DFT results

compound & space group & theory & monolayer strain on release from the crystal [%] & center-to-center distance between adjacent layers in the bulk [Å] & shortest distance between atoms in adjacent layers [Å] \\
\hline
manganese phosphorus trisulfide (MnPS3) & R-3 & r2SCAN+rVV10 & 0.0 & 6.45 & 3.77 \\
Mg3Si2O9H4 & P63cm & r2SCAN+rVV10 & 0.3 & 7.22 & 2.06 \\
Ni5SiTe2 & I4/mmm & r2SCAN+rVV10 & -0.3 & 9.60 & 3.88 \\
Y3SBr7 & P3m1 & r2SCAN+rVV10 & 0.2 & 6.25 & 3.87 \\
In3SeF7 & P3m1 & r2SCAN+rVV10 & 0.0 & 5.67 & 3.27 \\
Sc3OCl7 & P3m1 & r2SCAN+rVV10 & 0.0 & 5.83 & 3.61 \\
PdRhSr6 & Amm2 & r2SCAN+rVV10 & 0.0 & 6.91 & 4.31 \\
MnMgBr4 & P2/m & r2SCAN+U+rVV10 & 0.0 & 6.26 & 3.92 \\
Nb3TeCl7 & P-3m1 & r2SCAN+rVV10 & 0.0 & 6.32 & 3.54 \\
IrRhSr2Si2 & P-4m2 & r2SCAN+rVV10 & 0.0 & 8.74 & 4.43 \\
Nb3Ga2S6 & R32 & r2SCAN+rVV10 & 0.0 & 7.79 & 3.47 \\
zirconium nitride bromide (ZrNBr) & Pmmn & r2SCAN+rVV10 & 0.0 & 8.70 & 3.88 \\
TaBiS4 & C2/m & r2SCAN+rVV10 & 0.0 & 5.75 & 3.44 \\
CdSHBr & P63mc & r2SCAN+rVV10 & -0.5 & 5.97 & 2.98 \\
Rh2AsTe & P4mm & r2SCAN+rVV10 & 0.0 & 5.53 & 3.78 \\
CoCaSi & P4/nmm & r2SCAN+rVV10 & -0.9 & 7.55 & 3.89 \\
NbHf2Te2 & I4/mmm & r2SCAN+rVV10 & 0.0 & 9.03 & 4.02 \\
LiC12 & P6/mmm & r2SCAN+rVV10 & 0.0 & 6.95 & 3.24 \\
Ta5Se2 & I4/mmm & r2SCAN+rVV10 & 0.0 & 11.69 & 3.67 \\
IrSr2C & Immm & r2SCAN+rVV10 & 0.4 & 7.56 & 4.87 \\
AgV4S8 & Pm & r2SCAN+rVV10 & 0.0 & 13.01 & 3.46 \\
InYSe3 & R3m & r2SCAN+rVV10 & -0.2 & 9.70 & 3.81 \\
BiPbO2F & P3m1 & r2SCAN+rVV10 & 0.0 & 6.12 & 2.94 \\
SbSe2 & R-3m & r2SCAN+rVV10 & -0.2 & 6.26 & 3.67 \\
copper aluminum diselenide (CuAlSe2) & P-4m2 & r2SCAN+rVV10 & -0.4 & 5.69 & 3.81 \\
HgBa2 & I4/mmm & r2SCAN+rVV10 & -1.4 & 7.59 & 4.75 \\
Ti5S8 & Pm & r2SCAN+rVV10 & 0.0 & 11.59 & 3.54 \\
BaCu & R-3m & r2SCAN+rVV10 & -0.4 & 8.23 & 4.83 \\
GaPtSr2 & R3m & r2SCAN+rVV10 & 1.2 & 8.00 & 4.69 \\
MoSb & P4/nmm & r2SCAN+rVV10 & -1.2 & 8.05 & 3.85 \\
strontium tetrafluoroborate (Sr(BF4)2) & P-3m1 & r2SCAN+rVV10 & 2.0 & 4.71 & 2.90 \\
AuAg3Ba8 & R-3m & r2SCAN+rVV10 & 1.2 & 7.49 & 4.69 \\